At the r2SCAN meta-GGA level, Rh₅IrIn₆ in #10 shows a reflectance at a wavelength of 450 nm of 45 %, a reflectance at a wavelength of 550 nm of 48 %, a reflectance at a wavelength of 633 nm of 49 % and a reflectance at a wavelength of 650 nm of 50 %.
According to r2SCAN meta-GGA, Ti₂BiS in #166 has a reflectance at a wavelength of 450 nm of 53 %, a reflectance at a wavelength of 550 nm of 51 %, a reflectance at a wavelength of 633 nm of 56 % and a reflectance at a wavelength of 650 nm of 57 %.
According to r2SCAN meta-GGA, Nd₃Ni₂Sn₇ in #65 has a reflectance at a wavelength of 450 nm of 55 %, a reflectance at a wavelength of 550 nm of 56 %, a reflectance at a wavelength of 633 nm of 59 % and a reflectance at a wavelength of 650 nm of 60 %.
According to r2SCAN meta-GGA, HfTa₁₄Nb in #65 has a reflectance at a wavelength of 450 nm of 40 %, a reflectance at a wavelength of 550 nm of 35 %, a reflectance at a wavelength of 633 nm of 61 % and a reflectance at a wavelength of 650 nm of 66 %.
At the r2SCAN meta-GGA level, ThTl in Pbcm shows a reflectance at a wavelength of 450 nm of 56 %, a reflectance at a wavelength of 550 nm of 61 %, a reflectance at a wavelength of 633 nm of 63 % and a reflectance at a wavelength of 650 nm of 63 %.
According to r2SCAN meta-GGA, Pd₅AuTe in #123 has a reflectance at a wavelength of 450 nm of 58 %, a reflectance at a wavelength of 550 nm of 59 %, a reflectance at a wavelength of 633 nm of 62 % and a reflectance at a wavelength of 650 nm of 62 %.
According to r2SCAN meta-GGA, Pd₄Cu₃Te in #69 has a reflectance at a wavelength of 450 nm of 51 %, a reflectance at a wavelength of 550 nm of 60 %, a reflectance at a wavelength of 633 nm of 62 % and a reflectance at a wavelength of 650 nm of 63 %.
At the r2SCAN meta-GGA level, SrNi₆Ga₄ in #187 shows a reflectance at a wavelength of 450 nm of 47 %, a reflectance at a wavelength of 550 nm of 55 %, a reflectance at a wavelength of 633 nm of 59 % and a reflectance at a wavelength of 650 nm of 60 %.
According to r2SCAN meta-GGA, Y2CTe in R3m has a reflectance at a wavelength of 450 nm of 33 %, a reflectance at a wavelength of 550 nm of 30 %, a reflectance at a wavelength of 633 nm of 38 % and a reflectance at a wavelength of 650 nm of 37 %.
At the r2SCAN meta-GGA level, Sc₂Se in #194 shows a reflectance at a wavelength of 450 nm of 28 %, a reflectance at a wavelength of 550 nm of 34 %, a reflectance at a wavelength of 633 nm of 40 % and a reflectance at a wavelength of 650 nm of 40 %.
According to r2SCAN meta-GGA, La3Ag2Zn in P4/mmm has a reflectance at a wavelength of 450 nm of 52 %, a reflectance at a wavelength of 550 nm of 56 %, a reflectance at a wavelength of 633 nm of 55 % and a reflectance at a wavelength of 650 nm of 57 %.
At the r2SCAN meta-GGA level, Nb₂GeSiSb₂ in #115 shows a reflectance at a wavelength of 450 nm of 55 %, a reflectance at a wavelength of 550 nm of 49 %, a reflectance at a wavelength of 633 nm of 48 % and a reflectance at a wavelength of 650 nm of 48 %.